Calculated properties

LAK on r2SCAN geometries gives an O atom (bonded to 2 Ga and 2 Zn; 3.97 Å from the defect) at an O vacancy holding two H (charge +2; as one H on metal and a hydroxyl; the missing O was bonded to 2 In, 1 Ga and 1 Zn; nearest metals Ga at 1.7 Å, Zn at 2.0 Å, In at 2.6 Å, In at 2.9 Å and Ga at 3.1 Å) in reduced-density amorphous InGaZnO₄ (ρ = 5.53 g cm⁻³) (remark: such values missed their lab check; a learned potential made the glass) a quadrupole coupling C_Q of ¹⁷O of 3.71 MHz.